DFT results

We ran RPBE at r2SCAN's lattice on a vacancy–C defect pair (Va_Si–C_Si) in quartz (silicon(IV) oxide) in P3221 (charge 0, C1 symmetry, local vibrational mode: the 2nd highest of 5, in a phonon gap) (remark: its lab check passed, but had no case like this; may depend on the cell's size and k-points) and found that its harmonic vibrational wavenumber is 931 cm^-1.